{"formula": "amorphous silicon oxycarbide with 9% C and no H (modelled as Si42C10O64)", "case": "one HF molecule, at one cell's bottleneck, in a ring of 8 Si, 2 C and 6 O atoms, centred 1.92 Å from the nearest atom of the undisturbed glass, closest contact H to O 1.54 Å", "xc": "transition-state theory on r²SCAN+rVV10", "remark": "not checked against measurements; the glass is a bond-switching model; may hold only below about 10^3 Pa; for the intact gas, which may also react with the glass; uncertain by an order of magnitude or more; a real film may be far more permeable", "log₁₀[P/(mol m⁻¹ s⁻¹ Pa⁻¹)] (that cell, dilute gas, 25 °C)": -38.5}
{"formula": "a-C:H (36 at.% H, C96H54)", "case": "one CO2 molecule, single-cell bottleneck, center-to-nearest-atom distance 1.79 Å in the pristine glass, closest approach 1.90 Å between O and H", "xc": "transition-state theory on r²SCAN+rVV10", "remark": "not checked against measurements; the glass is a bond-switching model; may hold only below about 10^4 Pa; for the intact gas, which may also react with the glass; uncertain by an order of magnitude or more; a real film may be far more permeable", "log₁₀[P/(mol m⁻¹ s⁻¹ Pa⁻¹)] (that cell, dilute gas, 25 °C)": -35.5}
{"formula": "bond-switching model of amorphous SiO2 at normal density", "case": "one Ne atom, diffusion bottleneck of a single cell, in an Si7O7 ring, centered 2.39 Å from the closest atom of the guest-free glass, closest contact d(Ne–O) = 2.49 Å", "xc": "transition-state theory on r²SCAN+rVV10", "remark": "this method missed its lab check on average over such films; the glass is a bond-switching model; the top is approximate, as no saddle converged; uncertain by an order of magnitude or more; this model of silica is too open, and so too permeable", "log₁₀[P/(mol m⁻¹ s⁻¹ Pa⁻¹)] (that cell, dilute gas, 25 °C)": -15.8, "log₁₀[P/(mol m⁻¹ s⁻¹ Pa⁻¹)] (that cell, dilute gas, 200 °C)": -15.0, "log₁₀[P/(mol m⁻¹ s⁻¹ Pa⁻¹)] (that cell, dilute gas, 400 °C)": -14.6, "log₁₀[P/(mol m⁻¹ s⁻¹ Pa⁻¹)] (that cell, dilute gas, 900 °C)": -14.2}
{"formula": "hydrogenated amorphous silicon carbonitride (SiCN:H) with 21% H (modelled as Si46N32C26H28)", "case": "one Ne atom", "xc": "transition-state theory on rev-vdW-DF2 on r²SCAN+rVV10 geometries", "remark": "not checked against measurements; the glass is a bond-switching model; uncertain by an order of magnitude or more; a real film may be far more permeable; in some cells the top is approximate, as no saddle converged", "dilute-gas permeability at 25 °C (log10 of the value in mol/(m s Pa), median of 5 cells)": -34.8, "dilute-gas permeability at 200 °C (log10 of the value in mol/(m s Pa), median of 5 cells)": -27.1, "dilute-gas permeability at 400 °C (log10 of the value in mol/(m s Pa), median of 5 cells)": -23.2}
{"formula": "HfO2 (amorphous)", "case": "one N2 molecule, diffusion bottleneck of a single cell, in an Hf5O5 ring, centered 1.69 Å from the closest atom of the guest-free glass, closest contact d(N–O) = 2.11 Å", "xc": "transition-state theory on r²SCAN+rVV10", "remark": "not checked against measurements; a learned potential made the glass; bonds of the glass change; for the intact gas, which may also react with the glass; a lower path may be missing; uncertain by an order of magnitude or more; a real film may be far more permeable", "log₁₀[P/(mol m⁻¹ s⁻¹ Pa⁻¹)] (that cell, dilute gas, 25 °C)": -96.4, "log₁₀[P/(mol m⁻¹ s⁻¹ Pa⁻¹)] (that cell, dilute gas, 200 °C)": -66.4, "log₁₀[P/(mol m⁻¹ s⁻¹ Pa⁻¹)] (that cell, dilute gas, 400 °C)": -51.2}
{"formula": "a-SiC:H with 42 at.% H (modeled as Si40C44H60)", "case": "one Xe atom", "xc": "transition-state theory on r²SCAN on r²SCAN+rVV10 geometries", "remark": "not checked against measurements; the glass is a bond-switching model; uncertain by an order of magnitude or more; a real film may be far more permeable; in some cells the top is approximate, as no saddle converged", "dilute-gas permeability at 25 °C (log10 of the value in mol/(m s Pa), median of 5 cells)": -83.8, "dilute-gas permeability at 200 °C (log10 of the value in mol/(m s Pa), median of 5 cells)": -58.2, "dilute-gas permeability at 400 °C (log10 of the value in mol/(m s Pa), median of 5 cells)": -45.2}
{"formula": "amorphous SiOCN with 11% H (modelled as Si40O40N18C10H14)", "case": "one Ne atom", "xc": "transition-state theory on PBE0-D3(BJ) on r²SCAN+rVV10 geometries", "remark": "not checked against measurements; the glass is a bond-switching model; uncertain by an order of magnitude or more; a real film may be far more permeable; in some cells the top is approximate, as no saddle converged", "dilute-gas permeability at 25 °C (log10 of the value in mol/(m s Pa), median of 5 cells)": -19.8, "dilute-gas permeability at 200 °C (log10 of the value in mol/(m s Pa), median of 5 cells)": -17.5, "dilute-gas permeability at 400 °C (log10 of the value in mol/(m s Pa), median of 5 cells)": -16.4}
{"formula": "a-SiOₓ (x = 1.75, Si40O70 model)", "case": "one H2O molecule", "xc": "transition-state theory on rev-vdW-DF2 on r²SCAN+rVV10 geometries", "remark": "not checked against measurements; the glass is a bond-switching model; may hold only below about 10^3 Pa; uncertain by an order of magnitude or more; a real film may be far more permeable", "dilute-gas permeability at 25 °C (log10 of the value in mol/(m s Pa), median of 5 cells)": -24.2}
{"formula": "a-SiBCN containing 8 at.% H (Si28B24N54C8H10 cell)", "case": "one CH4 molecule, site: one cell's bottleneck, ring: 7 Si, 2 B, 9 N, center to nearest atom of undisturbed glass: 1.58 Å, shortest contact: H–H 1.57 Å", "xc": "transition-state theory on r²SCAN+rVV10", "remark": "not checked against measurements; the glass is a bond-switching model; for the intact gas, which may also react with the glass; uncertain by an order of magnitude or more; a real film may be far more permeable", "log₁₀[P/(mol m⁻¹ s⁻¹ Pa⁻¹)] (that cell, dilute gas, 200 °C)": -24.2, "log₁₀[P/(mol m⁻¹ s⁻¹ Pa⁻¹)] (that cell, dilute gas, 400 °C)": -21.5}
{"formula": "phosphosilicate glass with one P to eight Si (modelled as Si32P4O74)", "case": "one Ne atom", "xc": "transition-state theory on rev-vdW-DF2 on r²SCAN+rVV10 geometries", "remark": "not checked against measurements; the glass is a bond-switching model; uncertain by an order of magnitude or more; a real film may be far more permeable; in some cells the top is approximate, as no saddle converged", "dilute-gas permeability at 25 °C (log10 of the value in mol/(m s Pa), median of 5 cells)": -21.6, "dilute-gas permeability at 200 °C (log10 of the value in mol/(m s Pa), median of 5 cells)": -18.7, "dilute-gas permeability at 400 °C (log10 of the value in mol/(m s Pa), median of 5 cells)": -17.2, "dilute-gas permeability at 900 °C (log10 of the value in mol/(m s Pa), median of 5 cells)": -15.7}
{"formula": "Si4O5N2 (amorphous)", "case": "one HF molecule", "xc": "transition-state theory on rev-vdW-DF2 on r²SCAN+rVV10 geometries", "remark": "not checked against measurements; a learned potential made the glass; for the intact gas, which may also react with the glass; uncertain by an order of magnitude or more; a real film may be far more permeable; in some cells the gas reacts beyond the saddle, or one of the path's saddles is unconfirmed, so the barrier may be too low, or the top is approximate, as no saddle converged", "dilute-gas permeability at 200 °C (log10 of the value in mol/(m s Pa), median of 5 cells)": -21.7, "dilute-gas permeability at 400 °C (log10 of the value in mol/(m s Pa), median of 5 cells)": -19.7, "dilute-gas permeability at 900 °C (log10 of the value in mol/(m s Pa), median of 5 cells)": -17.5}
{"formula": "fluorosilicate glass (SiOF) with 7 atomic percent fluorine (model composition Si36F8O68)", "case": "one He atom, diffusion bottleneck of a single cell, in an Si8O8 ring, centered 2.41 Å from the closest atom of the guest-free glass, closest contact d(He–O) = 2.52 Å", "xc": "transition-state theory on r²SCAN+rVV10", "remark": "not checked against measurements; the glass is a bond-switching model; uncertain by an order of magnitude or more; a real film may be far more permeable", "log₁₀[P/(mol m⁻¹ s⁻¹ Pa⁻¹)] (that cell, dilute gas, 25 °C)": -14.4, "log₁₀[P/(mol m⁻¹ s⁻¹ Pa⁻¹)] (that cell, dilute gas, 200 °C)": -13.8, "log₁₀[P/(mol m⁻¹ s⁻¹ Pa⁻¹)] (that cell, dilute gas, 400 °C)": -13.5, "log₁₀[P/(mol m⁻¹ s⁻¹ Pa⁻¹)] (that cell, dilute gas, 900 °C)": -13.1}
{"formula": "amorphous Nb2O5", "case": "one Ar atom, at one cell's bottleneck, in a ring of 5 Nb and 5 O atoms, centred 1.91 Å from the nearest atom of the undisturbed glass, closest contact Ar to O 2.48 Å", "xc": "transition-state theory on r²SCAN+rVV10", "remark": "not checked against measurements; a learned potential made the glass; bonds of the glass change; uncertain by an order of magnitude or more; a real film may be far more permeable", "log₁₀[P/(mol m⁻¹ s⁻¹ Pa⁻¹)] (that cell, dilute gas, 25 °C)": -62.5, "log₁₀[P/(mol m⁻¹ s⁻¹ Pa⁻¹)] (that cell, dilute gas, 200 °C)": -44.7, "log₁₀[P/(mol m⁻¹ s⁻¹ Pa⁻¹)] (that cell, dilute gas, 400 °C)": -35.7}
{"formula": "amorphous Si28B6P4O75 (BPSG, 3 B : 2 P : 14 Si)", "case": "one HF molecule", "xc": "transition-state theory on PBE0-D3(BJ) on r²SCAN+rVV10 geometries", "remark": "not checked against measurements; the glass is a bond-switching model; for the intact gas, which may also react with the glass; uncertain by an order of magnitude or more; a real film may be far more permeable", "dilute-gas permeability at 200 °C (log10 of the value in mol/(m s Pa), median of 5 cells)": -15.8, "dilute-gas permeability at 400 °C (log10 of the value in mol/(m s Pa), median of 5 cells)": -15.6, "dilute-gas permeability at 900 °C (log10 of the value in mol/(m s Pa), median of 5 cells)": -15.3}
{"formula": "amorphous SiO2 containing one OH for every six silicon atoms (simulated as Si36O75H6)", "case": "one Xe atom", "xc": "transition-state theory on PBE0-D3(BJ) on r²SCAN+rVV10 geometries", "remark": "not checked against measurements; the glass is a bond-switching model; uncertain by an order of magnitude or more; a real film may be far more permeable", "dilute-gas permeability at 25 °C (log10 of the value in mol/(m s Pa), median of 5 cells)": -46.5, "dilute-gas permeability at 200 °C (log10 of the value in mol/(m s Pa), median of 5 cells)": -34.5, "dilute-gas permeability at 400 °C (log10 of the value in mol/(m s Pa), median of 5 cells)": -28.4}
{"formula": "low-k organosilicate glass (SiCOH) with a 1:3 CH3:Si ratio (Si30C10O55H30 supercell)", "case": "one CO2 molecule, single-cell bottleneck, center-to-nearest-atom distance 2.33 Å in the pristine glass, closest approach 2.23 Å between O and H", "xc": "transition-state theory on r²SCAN+rVV10", "remark": "not checked against measurements; the glass is a bond-switching model; may hold only below about 10^5 Pa; uncertain by an order of magnitude or more; a real film may be far more permeable", "log₁₀[P/(mol m⁻¹ s⁻¹ Pa⁻¹)] (that cell, dilute gas, 25 °C)": -13.4}
{"formula": "MgSiO3 (amorphous)", "case": "one H2 molecule, at the bottleneck of one simulation cell, within a ring of 4 Mg, 1 Si and 5 O, centered 1.81 Å from the nearest atom of the unperturbed glass, shortest contact H···O 1.87 Å", "xc": "transition-state theory on r²SCAN+rVV10", "remark": "not checked against measurements; a learned potential made the glass; bonds of the glass change; counted from a lower form of the glass; uncertain by an order of magnitude or more; a real film may be far more permeable", "log₁₀[P/(mol m⁻¹ s⁻¹ Pa⁻¹)] (that cell, dilute gas, 25 °C)": -31.7, "log₁₀[P/(mol m⁻¹ s⁻¹ Pa⁻¹)] (that cell, dilute gas, 200 °C)": -25.0, "log₁₀[P/(mol m⁻¹ s⁻¹ Pa⁻¹)] (that cell, dilute gas, 400 °C)": -21.7, "log₁₀[P/(mol m⁻¹ s⁻¹ Pa⁻¹)] (that cell, dilute gas, 900 °C)": -18.2}
{"formula": "Al2SiO5 (amorphous)", "case": "one H2O molecule", "xc": "transition-state theory on r²SCAN+rVV10", "remark": "not checked against measurements; a learned potential made the glass; may hold only below about 10^-7 Pa; for the intact gas, which may also react with the glass; uncertain by an order of magnitude or more; a real film may be far more permeable; in some cells a lower path may be missing, or one of the path's saddles is unconfirmed, so the barrier may be too low", "dilute-gas permeability at 25 °C (log10 of the value in mol/(m s Pa), median of 5 cells)": -31.2}
{"formula": "CH2-bridged OSG (SiCOH) with CH2 at 25% of the bridging sites (modeled as Si32C16O48H32)", "case": "one H2O molecule", "xc": "transition-state theory on rev-vdW-DF2 on r²SCAN+rVV10 geometries", "remark": "not checked against measurements; the glass is a bond-switching model; may hold only below about 10^4 Pa; uncertain by an order of magnitude or more; a real film may be far more permeable", "dilute-gas permeability at 25 °C (log10 of the value in mol/(m s Pa), median of 5 cells)": -19.1}
{"formula": "amorphous hydrogenated silicon with 10 at.% hydrogen content (simulated as H12Si108)", "case": "one H2O molecule, in one cell's bottleneck window, ringed by 10 Si atoms, centered 1.96 Å from the nearest glass atom before guest insertion, minimum O–Si separation 1.94 Å", "xc": "transition-state theory on r²SCAN+rVV10", "remark": "not checked against measurements; a learned potential made the glass; bonds of the glass change; may hold only below about 10^4 Pa; for the intact gas, which may also react with the glass; the gas is partly an ion, which semilocal DFT favours; a lower path may be missing; uncertain by an order of magnitude or more; a real film may be far more permeable", "log₁₀[P/(mol m⁻¹ s⁻¹ Pa⁻¹)] (that cell, dilute gas, 25 °C)": -60.0}
{"formula": "Al3O3N (amorphous)", "case": "one He atom, guest in the ring of 5 Al, 1 N and 4 O forming one cell's bottleneck, centered 0.96 Å from the nearest atom of the guest-free glass, with a closest He–Al contact of 2.10 Å", "xc": "transition-state theory on r²SCAN+rVV10", "remark": "not checked against measurements; a learned potential made the glass; bonds of the glass change; uncertain by an order of magnitude or more; a real film may be far more permeable", "log₁₀[P/(mol m⁻¹ s⁻¹ Pa⁻¹)] (that cell, dilute gas, 25 °C)": -38.5, "log₁₀[P/(mol m⁻¹ s⁻¹ Pa⁻¹)] (that cell, dilute gas, 200 °C)": -29.2, "log₁₀[P/(mol m⁻¹ s⁻¹ Pa⁻¹)] (that cell, dilute gas, 400 °C)": -24.5}
{"formula": "Ga2O3 (amorphous)", "case": "one He atom, diffusion bottleneck of a single cell, in an Ga5O5 ring, centered 1.52 Å from the closest atom of the guest-free glass, closest contact d(He–O) = 1.98 Å", "xc": "transition-state theory on r²SCAN+rVV10", "remark": "not checked against measurements; a learned potential made the glass; uncertain by an order of magnitude or more; a real film may be far more permeable", "log₁₀[P/(mol m⁻¹ s⁻¹ Pa⁻¹)] (that cell, dilute gas, 25 °C)": -44.4, "log₁₀[P/(mol m⁻¹ s⁻¹ Pa⁻¹)] (that cell, dilute gas, 200 °C)": -32.9, "log₁₀[P/(mol m⁻¹ s⁻¹ Pa⁻¹)] (that cell, dilute gas, 400 °C)": -27.0}
{"formula": "hydrogenated amorphous silicon carbonitride (SiCN:H) with 39% H (modelled as Si36N22C28H54)", "case": "one He atom", "xc": "transition-state theory on PBE0-D3(BJ) on r²SCAN+rVV10 geometries", "remark": "not checked against measurements; the glass is a bond-switching model; uncertain by an order of magnitude or more; a real film may be far more permeable", "dilute-gas permeability at 25 °C (log10 of the value in mol/(m s Pa), median of 5 cells)": -14.6, "dilute-gas permeability at 200 °C (log10 of the value in mol/(m s Pa), median of 5 cells)": -14.0, "dilute-gas permeability at 400 °C (log10 of the value in mol/(m s Pa), median of 5 cells)": -13.6}
{"formula": "amorphous GeS2", "case": "one He atom, at one cell's bottleneck, centred 2.49 Å from the nearest atom of the undisturbed glass, closest contact He to S 2.69 Å", "xc": "transition-state theory on r²SCAN+rVV10", "remark": "not checked against measurements; a learned potential made the glass; uncertain by an order of magnitude or more; a real film may be far more permeable", "log₁₀[P/(mol m⁻¹ s⁻¹ Pa⁻¹)] (that cell, dilute gas, 25 °C)": -18.1, "log₁₀[P/(mol m⁻¹ s⁻¹ Pa⁻¹)] (that cell, dilute gas, 200 °C)": -16.3, "log₁₀[P/(mol m⁻¹ s⁻¹ Pa⁻¹)] (that cell, dilute gas, 400 °C)": -15.3}
{"formula": "organosilicate glass (SiCOH) with one methyl group to each Si (modelled as Si22C22O33H66)", "case": "one triplet O2 molecule, at one cell's bottleneck, centred 1.19 Å from the nearest atom of the undisturbed glass, closest contact O to H 2.53 Å", "xc": "transition-state theory on r²SCAN+rVV10", "remark": "not checked against measurements; the glass is a bond-switching model; the search can miss sites where the gas takes an electron or reacts; what the saddle joins is unconfirmed; one of the path's saddles is unconfirmed, so the barrier may be too low; the top is approximate, as no saddle converged; uncertain by an order of magnitude or more; a real film may be far more permeable", "log₁₀[P/(mol m⁻¹ s⁻¹ Pa⁻¹)] (that cell, dilute gas, 25 °C)": -16.0, "log₁₀[P/(mol m⁻¹ s⁻¹ Pa⁻¹)] (that cell, dilute gas, 200 °C)": -15.3, "log₁₀[P/(mol m⁻¹ s⁻¹ Pa⁻¹)] (that cell, dilute gas, 400 °C)": -14.8}
{"formula": "ZrSiO4 (amorphous)", "case": "one He atom", "xc": "transition-state theory on rev-vdW-DF2 on r²SCAN+rVV10 geometries", "remark": "the same calculation in r2SCAN+rVV10 missed its lab check on average over such films; a learned potential made the glass; uncertain by an order of magnitude or more; a real film may be far more permeable", "dilute-gas permeability at 25 °C (log10 of the value in mol/(m s Pa), median of 5 cells)": -26.8, "dilute-gas permeability at 200 °C (log10 of the value in mol/(m s Pa), median of 5 cells)": -21.7, "dilute-gas permeability at 400 °C (log10 of the value in mol/(m s Pa), median of 5 cells)": -19.1, "dilute-gas permeability at 900 °C (log10 of the value in mol/(m s Pa), median of 5 cells)": -16.5}
{"formula": "threefold-coordinated (sp²) amorphous BN", "case": "one NH3 molecule, diffusion bottleneck of a single cell, in an B6N6 ring, centered 1.88 Å from the closest atom of the guest-free glass, closest contact d(H–N) = 1.82 Å", "xc": "transition-state theory on r²SCAN+rVV10", "remark": "not checked against measurements; the glass is a bond-switching model; may hold only below about 10^-11 Pa; for the intact gas, which may also react with the glass; a lower path may be missing; uncertain by an order of magnitude or more; a real film may be far more permeable", "log₁₀[P/(mol m⁻¹ s⁻¹ Pa⁻¹)] (that cell, dilute gas, 25 °C)": -71.0}
{"formula": "organosilicate glass (SiCOH) with two methyl groups to three Si (modelled as Si27C18O45H54)", "case": "one CO2 molecule, at one cell's bottleneck, centred 1.99 Å from the nearest atom of the undisturbed glass, closest contact O to H 2.29 Å", "xc": "transition-state theory on r²SCAN+rVV10", "remark": "not checked against measurements; the glass is a bond-switching model; one of the path's saddles is unconfirmed, so the barrier may be too low; a lower path may be missing; uncertain by an order of magnitude or more; a real film may be far more permeable", "log₁₀[P/(mol m⁻¹ s⁻¹ Pa⁻¹)] (that cell, dilute gas, 25 °C)": -15.4, "log₁₀[P/(mol m⁻¹ s⁻¹ Pa⁻¹)] (that cell, dilute gas, 200 °C)": -15.2, "log₁₀[P/(mol m⁻¹ s⁻¹ Pa⁻¹)] (that cell, dilute gas, 400 °C)": -15.1}
{"formula": "Si2N2O (amorphous)", "case": "one Ne atom", "xc": "transition-state theory on r²SCAN on r²SCAN+rVV10 geometries", "remark": "not checked against measurements; a learned potential made the glass; uncertain by an order of magnitude or more; a real film may be far more permeable", "dilute-gas permeability at 25 °C (log10 of the value in mol/(m s Pa), median of 5 cells)": -46.4, "dilute-gas permeability at 200 °C (log10 of the value in mol/(m s Pa), median of 5 cells)": -34.5, "dilute-gas permeability at 400 °C (log10 of the value in mol/(m s Pa), median of 5 cells)": -28.4, "dilute-gas permeability at 900 °C (log10 of the value in mol/(m s Pa), median of 5 cells)": -22.3}